According to rev-vdW-DF2, SiH3OC(CH3)(CHC(CH3)(O)) adsorbed on the Mo (110) facet (remark: a lower, chelated state may have been missed; some starts fell apart, so it may be short-lived) has a ΔZPE of adsorption of -0.12 eV, a Bader charge on the adsorbate (net) of -1.68 e, a ΔΦ_ads at an area of 1.12 nm² per adsorbate of -0.29 eV and a wavenumber of the stiffest harmonic adsorbate mode of 3016 cm-1.